Task: estimate the MACE-MPA-0 (machine-learned potential) result for monoclinic HfGeSi2O8 (No. 6).
Answer: K_0 239 GPa

Q: What does MACE-MPA-0+D3(BJ) (machine-learned potential) give for monoclinic Y2GeSiO7 (No. 8)?
A: The K_0 is 128 GPa.

Q: What does PBEsol give for Ta2Cu (P4/mmm)?
A: The K_0 is 177 GPa.

Q: What does PET-OMat-S (machine-learned potential) give for cubic ZnSe (No. 216) (in the ZnS lattice)?
A: The K_0 is 109 GPa.
Experiment gives unstrained ZnSe (zincblende, F-43m) a bulk modulus of 62.4 GPa.